First-principles data

MoSeS, sheet by WC (remark: doubtful: it includes the strain energy of another functional's geometry) → mixing enthalpy ΔH_mix with respect to MoS2 and MoSe2 in the same 2D structure -2.478 meV per atom